Calculated properties

With rev-vdW-DF2, we obtain for Hf(NMe2)4 adsorbed on bare Ru(10-10) (coverage 1.09 per nm², intact) a shortest Hf_ads–Ru_surf bond distance of 2.80 angstrom.
Calculations on Si_In in cubic Al3InP4 (P-43m, cubic) (alloy with an ordered atomic arrangement) with HSE (remark: this method missed its lab check) yield a most positive stable charge state of 1 e and a lowest thermodynamically stable charge state of 0.00 e.
Calculations on cubic CdS (F-43m, cubic) (under uniaxial tension along [110], all other stress components relaxed) with HSE06 on r2SCAN geometries (remark: on a coarse k-mesh that may miss the band edges) yield a bandgap at the r2SCAN peak stress of 1.74 eV.
Calculations on gaseous PH(NHMe)2 (name: bis(methylamino)phosphine) with binary-encounter-Bethe (BEB) theory on Hartree-Fock orbitals with an ωB97M-V threshold (remark: this method missed its lab check) yield a maximum total electron-impact ionization cross section of 14.1 Å².
Calculations on the transition state for diffusion of P into the Si/Ti-terminated C54-TiSi2(131) surface (axes a < b < c, 1.4 P atoms/nm², between its most stable site up to 2.15 Å deep and that 2.15 to 4.3 Å deep) with rev-vdW-DF2 (remark: the saddle leads to a state with a displaced host atom) yield a maximum host-atom displacement Δr_max of 0.80 angstrom and a lattice distortion energy of the host of 3.33 eV.
With PBEsol on HSE06 geometries, we obtain for Si on Hf's site next to Si on Hf's site in HfO2 (Pca21) (charge -1, spin 1/2, about C1 symmetry, nucleus: Hf with 7 O at 2.05 to 2.68 Å, 3.24 Å from the atom with the most spin) (remark: this charge is never the stable one; the electron may be partly the host's own; the isotropic part lacks core polarization) an isotropic component of the ¹⁷⁷Hf hyperfine tensor of 15.4 MHz and a ¹⁷⁷Hf dipolar HFC A_dip (A∥ = A_iso + 2A_dip) of 0.94 MHz.
With DD-PBE0, we obtain for self-trapped holes (a peroxide at charge +2) in amorphous Ga-Zn oxide (Ga:Zn = 1:2) (averaged over sites at the valence band maximum, Fermi level at the CBM, relative to the defect-free film) (remark: a learned potential made the glass; not checked against measurements, and a related check on crystals missed) a formation energy of the defect in the +2 charge state of 5.36 eV.
With HSE, we obtain for the P_Ge–Hf_Ge pair in alpha-quartz GeO2 (P3_121, trigonal) (charge 0, spin 1/2, about C1 symmetry, nucleus: Ge with 3 O at 1.77 to 1.79 Å, with the most spin) (remark: this charge is never the stable one) a nuclear quadrupole coupling constant CQ of ⁷³Ge of 6.85 MHz, a quadrupole asymmetry parameter of 0.86, a net spin within the atom's Voronoi cell of 0.525 electrons, a s-orbital spin population in the atom's PAW sphere of 0.233 electrons, a Np↑ − Np↓ in the atom's PAW sphere of 0.168 electrons and an integrated d spin density inside the atomic PAW sphere of 0.003 electrons.
With PBEsol on r2SCAN geometries, we obtain for W_Mo in hexagonal CMo (P-6m2, hexagonal) (Δμi ≤ 0 and vacancy E_f ≥ 0 as the only bounds on the rich limits, no limits from other compounds) (remark: not checked against measurements) a W impurity formation energy in the Mo-rich limit, referenced to bulk W of -0.04 eV and a W impurity formation energy in the C-rich limit, referenced to bulk W of -0.49 eV.
With r²SCAN, we obtain for Te-doped InAlP2 (P4̅m2), 3.12% Te_P, 6.8×10²⁰ cm⁻³ (chemically ordered alloy, periodic neutral impurities, r2SCAN lattice of the undoped host, spin-orbit coupling neglected) (remark: not checked against measurements; the sampled k-points may miss some valleys) a Fermi level referenced to the CBM in the charged, jellium-compensated undoped cell with as many conduction electrons of 0.267 eV.
Calculations on Hf on Si's site next to interstitial Li in alpha-quartz SiO2 (P3221) (charge +1, atom: Li with 4 O at 1.98 to 1.99 Å and 1 Si at 2.59 Å, part of the defect) with PBEsol ΔSCF on r2SCAN geometries (remark: such values missed their lab check, which had only other elements) yield a Li 1s BE shift referenced to the Li_i defect with charge +1 of -0.18 eV.
Calculations on a neutral As atom on N's site in H-covered AlN(0001)-2×2 with N adatoms (1.00 nm² cell) with HSE06-D3(BJ)//r2SCAN+rVV10 (remark: includes a rearrangement of the surface; its k-points omit Γ, so the gap may be too wide) yield a theoretical gap of the thin slab with its surface states (with As in an adatom's place) of 4.06 eV, a highest occupied level of the slab (with As in an adatom's place, relative to vacuum) of -6.12 eV, a lowest unoccupied level of the slab (with As in an adatom's place, relative to vacuum) of -2.05 eV, a theoretical band gap of the slab model including surface states for As located in the second atomic layer of 4.76 eV, an energy of the highest occupied slab level, As in the second atomic layer, vacuum-referenced of -6.40 eV and a slab LUMO energy with As in the second atomic layer, vacuum-referenced of -1.64 eV.
Calculations on wurtzite GaN co-doped with Mg (16.7% of cation sites) and Ti (16.7% of cation sites) ((0001) film biaxially strained by +2%, one Ga32Mg8Ti8N48 SQS, P reversal in 48 f.u., lowest path found, path unconstrained) with r2SCAN+rVV10 (remark: not checked against measurements) yield an activation barrier for ferroelectric switching of 76.5 meV per formula unit.
Calculations on an ordered monolayer of the carboxylic acid C9H18O2 (R-COOH → RCOO* + ½ H2, R = octyl) on bare CoSi2(111), ending in a Si-Co-Si trilayer (surface density 4.1 molecules per nm², 2 in each cell) with rev-vdW-DF2 yield a number of tail bonds in the gauche conformation of 0 per cell, an avg. no. of bonds to substrate of 2 per molecule, a mean bond length between adsorbate O and surface Si of 1.83 angstrom and an adsorbate oxygen to surface cobalt bond length of 2.04 angstrom.
With r²SCAN, we obtain for diffusion of the pair of substitutional Ag and a vacancy on Si sites along the (211) twin boundary in C11b WSi2 (remark: not checked against measurements) a barrier height for diffusive migration along [1-20] of 2.12 eV, a barrier height for diffusive migration along [21-5] of 2.12 eV and a lowest-direction migration energy relative to bulk of 1.29 eV.
With optB86b-vdW on r2SCAN geometries, we obtain for vacancy-mediated migration of Ag in cubic CZr (Fm-3m, cubic) (substitutional on the C site, paired with a C vacancy, chemical potentials limited by the elemental phases or spontaneous vacancy formation, competing compounds neglected) (remark: the same calculation in r2SCAN missed its lab check; diffusion in real samples may be far faster) an activation energy for diffusion including vacancy formation in the zirconium-rich limit of 3.23 eV and an activation energy for diffusion including vacancy formation in the carbon-rich limit of 4.42 eV.
With HSE, we obtain for C on Si's site next to N on C's site in 3C-SiC (F-43m) (3C polytype, charge 0, spin 1/2, about C3v symmetry, nucleus: C with 4 Si at 1.88 to 1.89 Å, 4.39 Å from the atom with the most spin, mean of 3 alike) a ¹³C hyperfine tensor eigenvalue with the smallest absolute value of 25.7 MHz, a principal ¹³C hyperfine coupling constant of intermediate magnitude of 25.7 MHz, a ¹³C hyperfine tensor eigenvalue with the largest absolute value of 28.5 MHz and a core spin-polarisation contribution to the ¹³C Fermi contact term of -0.31 MHz.
With HSE, we obtain for interstitial H in amorphous In-Ga-Zn oxide (In:Ga:Zn = 3:1:2) (168-atom sample no. 3) (remark: a learned potential made the glass; the activation energy is too high, to judge by measurements; corrected for the glass's own relaxation) a percolation barrier for migration, referenced to the deepest site, charge +1 of 1.35 eV.
With r²SCAN, we obtain for an O atom (bonded to 3 Ga; 2.89 Å from the defect) (the lower in coupling of 2 such) at interstitial H (charge -1; as a hydroxyl; nearest metals Ga at 2.5 Å, Ga at 2.6 Å, Ga at 2.9 Å, Ga at 3.2 Å and Ga at 3.2 Å) in glassy Ga2O3 (remark: such values missed their lab check; a learned potential made the glass; it may ionize in a larger cell; metals trap two of the electrons) a ¹⁷O quadrupole coupling C_Q (eQV_zz/h) of 5.32 MHz and a η (EFG) of 0.41.
Calculations on Ti_B in zinc-blende AsB (energetically preferred configuration in each charge state) with DD-r2SCAN (remark: not checked against measurements) yield a lowest principal value of the elastic dipole tensor for q = +1, EF = E_VBM (positive = expansive) of -1.4 eV, an intermediate principal double-force moment of the defect (elastic dipole, positive = expansive), charge +1, Fermi level at the top of the valence band of 20.5 eV and a most positive principal value of the elastic dipole tensor for charge state +1, Fermi level pinned at the VBM (positive for an expansive defect) of 20.5 eV.
Calculations on Gd_Al in cubic AlAs8Ga7 (F-43m, cubic) (alloy with an ordered atomic arrangement) with DD-RSH-CAM yield a nearest-neighbour distance dNN of Gd (neighbour: As), charge 0 of 2.71 angstrom and an off-centre displacement of the Gd atom at charge 0 of 0.37 angstrom.
Calculations on Zn2SnO4 (P4122):Ce_Zn 12.5%, 3.1×10²¹ cm⁻³ (uncharged dopants in a regular array, each next to 4 oxygen atoms, r2SCAN lattice as before doping, SOC ignored) with r²SCAN (remark: the same calculation in HSE06 missed its lab check) yield a Fermi level with the valence band maximum set to zero of 3.966 eV, a shift of the absorption edge to higher energy of 1.960 eV, a m*_opt (electrons) of 0.610 m₀ and an unscreened free-carrier plasma energy of 2.64 eV.
Calculations on the Be_C–Al_C pair in cubic C (Fd-3m, cubic) (defect charge of -1) with r²SCAN (remark: such values missed their lab check; one k-point can split like atoms by about 0.3 eV) yield an initial-state C 1s core-level binding-energy shift relative to the perfect crystal, averaged over 3 atoms 1.7 Å from the defect center of -1.99 eV, an initial-state C 1s core-level binding-energy shift relative to the perfect crystal, averaged over 3 atoms 2.5 Å from the defect center of -3.20 eV, an initial-state C 1s core-level binding-energy shift relative to the perfect crystal, averaged over 3 atoms 2.7 Å from the defect center of 0.01 eV, an initial-state C 1s core-level binding-energy shift relative to the perfect crystal, averaged over 4 atoms 2.9 Å from the defect center of -1.03 eV and an initial-state C 1s core-level binding-energy shift relative to the perfect crystal, averaged over 3 atoms 3.1 Å from the defect center of -0.08 eV.
Calculations on H interstitial in amorphous In-Nb-O (In:Nb = 5:1) (defect charge -1, H bridging two In at 1.75 and 2.14 Å, H to nearest O 2.51 Å) with r²SCAN (remark: a learned potential made the glass; this method's wavenumbers just missed their lab check) yield a frequency of the highest harmonic H mode of 1733 cm⁻¹ and a Bader charge of H of -0.41 e.
Calculations on a surface Zr atom (bonded to 6 O, and to O of the adsorbate; 1.1 Å below the adsorbate-free surface's top heavy atom) beside reacted acetylacetone (enol) (split into C5H7O2 (on Zr) and H (on O)) on clean monoclinic ZrO2(001) surface (adsorbed at an areal density of 0.93/nm²) with HSE06 ΔSCF on r2SCAN+rVV10 geometries (remark: its lab check passed, but had no case like this; the surface is metastable, as it has a lower form; its calibration, in a metal, may not carry over; other products may be lower; less sure for a transition metal in a compound) yield a Zr 3d5/2 BE (vs. E_vac of the adsorbate-free surface, one-point calibration to experiment) of 187.22 eV.
Calculations on the reaction GeH4(g) + H* → GeH3* + H2(g) (exchange with a surface group; the molecule's Ge atom gives one of its own H atoms to the leaving group, and takes the surface's) at a surface N atom on H-covered AlN(000-1) (H on three top atoms in four, 1.00 nm² cell) with rev-vdW-DF2//r2SCAN+rVV10 (remark: not checked against measurements) yield an energy change on reactant adsorption (adsorbed minus separated) of -0.28 eV, an energy of the separated products relative to the separated reactants of 0.00 eV, an energy of the adsorbed products relative to the separated reactants, prior to desorption of -0.09 eV and a gaseous product desorption energy of 0.10 eV.
Calculations on Mg on Al's site next to a vacancy of O in rhombohedral LaAlO3 (R-3c) (in its lowest form at each charge) with DD-r2SCAN (remark: not checked against measurements) yield a (0/+) donor level above the valence band of 4.10 eV.
With LAK on r2SCAN geometries, we obtain for an In atom (neighbours O at 2.02, 2.11, 2.16 and 2.30 Å; H at 2.37 Å; nearest metal Zn at 2.80 Å; 2.32 Å from the defect) at an O vacancy holding one H (charge 0; as H on metal; the missing O was bonded to 3 In; nearest metals In at 2.2 Å, In at 2.3 Å, In at 2.4 Å, Zn at 3.2 Å and In at 3.7 Å) in amorphous InGaZnO4 of low density (4.75 g/cm³) (remark: not checked against measurements; a learned potential made the glass; it may ionize in a larger cell; the isotropic part lacks core polarization; this form is never the stable one in HSE06) a Fermi contact term for ¹¹⁵In of 365 MHz, a principal ¹¹⁵In hyperfine coupling constant of least magnitude of 319 MHz, a ¹¹⁵In HFCC (intermediate-magnitude principal component) of 325 MHz and a ¹¹⁵In hyperfine interaction along the principal axis of strongest coupling of 452 MHz.
With r2SCAN+rVV10, we obtain for a near-interfacial H_i defect in the a-Al2O3/single-layer WSe2 heterostructure (0.4 Å into the monolayer WSe2 from interface 2, bonded to 1 O at charge +1, bonded to 2 Al at charge -1, Fermi level at the VBM of monolayer WSe2, against H2 molecules) (remark: one site in one model; not checked against measurements) a formation energy, charge state 0 of 1.89 eV.
With r2SCAN+rVV10//rev-vdW-DF2, we obtain for the reaction Cu(acac)2(g) + Zn(C2H5)2(g) → Cu(s) + Zn(g) + Hacac(g) + CH3C(CH2)OH(g) + CH2CO(g) + 2 C2H4(g) (Hacac: acetylacetone (enol), acac: acetylacetonate) (remark: this method missed its lab check, putting depositions too far uphill) an E_elec(products) − E_elec(reactants) of 3.65 eV, a free energy of reaction, ΔGr, at 200 °C and a partial pressure of 1 bar for each gas of 0.61 eV, a free energy of reaction, ΔGr, at 300 °C and a partial pressure of 1 bar for each gas of 0.03 eV and a free energy of reaction, ΔGr, at 400 °C and a partial pressure of 1 bar for each gas of -0.54 eV.
With r²SCAN, we obtain for Pd at the Mo(110)/Ru(0001) coincidence interface (on the most compressed Mo site, 1 solute/1.05 nm², 15:16 surface cells, twisted by 24.7°, Ru strained by 3% and 0.9% in plane) (remark: not checked against measurements; an idealized interface, with no sites tried inside the Ru) an energy of the segregated solute minus that of the solute on a substitutional site in bulk Mo of -0.32 eV.
With HISS, we obtain for a near-interface V_O–F complex for Hf0.5Zr0.5O2/SiO2 on Si(001) (0.1 Å into amorphous Hf0.5Zr0.5O2 from interface 2 = first SiO2/Hf0.5Zr0.5O2 boundary) (remark: one site in one model; the defect moves or rebonds away from this site; includes a wider rearrangement of the stack; a lower state of another sort isn't counted; a lower structure may be missing; not checked against measurements) an E_bind (isolated F atom reference, EF = E_VBM(Si), > 0 if bound) of 4.84 eV and a F detachment energy to a free atom (electron chemical potential at Si midgap, positive if bound) of 5.54 eV.